Simulation summary

Calculations on Ni_Pt in IrPtGe [F-43m, #216] (1-in-8 replacement) with r2SCAN meta-GGA yield a near-Fermi-level density of states (DOS, window half-width ≈ 0.4 eV) of 0.341 states/eV per atom.
With mBEEF, we obtain for NiPtAl [Pnma, #62] a mean atomic volume of 12.7 Å³ per atom.
Calculations on HfSi2 [P21/m] with vdW-DF2 yield a near-Fermi-level density of states (DOS, window half-width ≈ 0.4 eV) of 0.315 states/eV per atom.
With DFT-LDA, we obtain for Ag2Sn [P-62m] a near-Fermi-level density of states (DOS, window half-width ≈ 0.4 eV) of 0.311 states/eV per atom.
Calculations on a (11-20)-oriented PbSnTe2 surface [R-3m, #166] (thickness t = 11.2 Å) with r2SCAN meta-GGA yield an E_surf of 0.37 J m⁻².
Calculations on Ge_N (site 2 of 2) in calcium silicon nitride (CaSiN2) [Pna21, #33] (1-in-16 replacement) with DD-PBE0 yield a theoretical energy gap between occupied and unoccupied states of 1.954 eV, a net spin magnetic moment per cell of 1 Bohr magnetons and a largest local spin magnetic moment μ_spin of 0.261 Bohr magnetons.
With DFT (PBEsol), we obtain for Bi_Se in MgAgSe2O6 [C2/m, #12] (1-in-6 replacement) (remark: doubtful: the average over energy may be far from the value at the Fermi level itself, and can even change the other way) a near-Fermi-level density of states (DOS, window half-width ≈ 0.4 eV) of 0.274 states/eV per atom.
Calculations on Zr4AsN2S [P-6m2, #187] with DFT (PBEsol) yield a near-Fermi-level density of states (DOS, window half-width ≈ 0.4 eV) of 0.348 states/eV per atom.
Calculations on the (100) surface of AgInGeO4 [I-4] (5.4 Å film) with DFT-LDA yield a theoretical direct gap Eg,dir of 0.949 eV.
With DFT (PBEsol), we obtain for Rh2Cu [P-3m1, #164] a near-Fermi-level density of states (DOS, window half-width ≈ 0.4 eV) of 1.182 states/eV per atom.
With HSE06 hybrid DFT, we obtain for Zr3RuLiZn [I4/mmm, #139] a theoretical band gap of 0.00 eV.
Calculations on v_Ti^{0} (14-fold site) in Ti6V7 [R-3m, #166] (52-atom simulation cell) with DFT-LDA yield a near-Fermi-level density of states (DOS, window half-width ≈ 0.4 eV) of 1.776 states/eV per atom.